{"formula": "IrSb", "sg": "P63/mmc", "xc": "PBEsol", "net moment [μB/atom]": 0.00}
{"formula": "SnInRu₄NbZr", "sg": "P4/mmm", "xc": "r2SCAN+rVV10", "net moment [μB/atom]": 0.00}
{"formula": "Na3LiBe2F8", "sg": "P21/c", "xc": "r2SCAN", "net moment [μB/atom]": 0.00}
{"formula": "NaSbTe₂", "sg": "R3̄m", "xc": "r2SCAN+rVV10", "net moment [μB/atom]": 0.00}
{"formula": "BeZn₂Se₃", "sg": "Imm2", "xc": "r2SCAN+rVV10", "net moment [μB/atom]": 0.00}
{"formula": "Pt₃Y₂LaSb₃", "sg": "P3m1", "xc": "r2SCAN", "net moment [μB/atom]": 0.00}
{"formula": "Ga₁₃Sb₈P₅", "sg": "I4̄", "xc": "r2SCAN", "net moment [μB/atom]": 0.00}
{"formula": "RuLiO₃", "sg": "R3c", "xc": "r2SCAN", "net moment [μB/atom]": 0.00}
{"formula": "Li2Zn2InGaP4", "sg": "Pmm2", "xc": "HSE06", "net moment [μB/atom]": 0.00}
{"formula": "CsTaO3", "sg": "C2/m", "xc": "HSE06", "net moment [μB/atom]": 0.00}
{"formula": "Mo₂Nb", "sg": "I4/mmm", "xc": "r2SCAN", "net moment [μB/atom]": 0.00}
{"formula": "KNbMo2Si6N12", "sg": "R32", "xc": "r2SCAN", "net moment [μB/atom]": 0.00}
{"formula": "AlMgY", "sg": "P6₃/mmc", "xc": "PBEsol", "net moment [μB/atom]": 0.00}
{"formula": "SnPt₂O₆", "sg": "P3̄1m", "xc": "r2SCAN", "net moment [μB/atom]": 0.00}
{"formula": "TaTiC₂", "sg": "P6₃/mmc", "xc": "r2SCAN", "net moment [μB/atom]": 0.00}
{"formula": "Si₇Se₂", "sg": "I4̄m2", "xc": "r2SCAN+rVV10", "net moment [μB/atom]": 0.00}